Calculated properties

| compound | space group | method | volume [Å3/atom] |
|---|---|---|---|
| Fe₄C₃O | R3̄m | r2SCAN | 8.4 |